Task: estimate the DFT (r2SCAN) result for BaPd5Al2 in Immm.
Answer: plasma energy 4.14 eV, Fermi-surface rms average of v_F 6.67 ×10⁵ m/s, product of resistivity and mean free path 20.6 ×10⁻¹⁶ Ω m², min. plasma freq. 3.40 eV, ħω_p (max) 5.07 eV and ρλ product along the best axis 14.3 ×10⁻¹⁶ Ω m²